DFT results

## AlB3P2Sb2 in #35
PET-MAD-S 1.6 (machine-learned potential) results
minimum optical phonon frequency ω_min at the Γ point (imaginary modes negative): 97.80 cm⁻¹